Within ensemble Monte Carlo (on r²SCAN's valleys corrected by HSE06), orthorhombic copper aluminum disulfide (CuAlS2) [Pna2_1] (bands: hse06, direction: fastest, kelvin: 500, field: 100, length: 50) is found to have a maximum electron drift velocity (T = 500 K) of 1.14 10⁷ cm/s, an applied field at 500 K needed to bring electrons to 90% of their highest drift velocity of 51 kV/cm, an electric field at peak electron drift velocity at 500 K of 74 kV/cm, a percentage fall in electron velocity from its maximum on doubling the field at 500 K of 22 %, a drift velocity of electrons at 500 K in an electric field of 100 kV/cm of 1.08 10⁷ cm/s and a mean electron energy ⟨E⟩ (F = 100 kV/cm, T = 500 K) of 0.265 eV.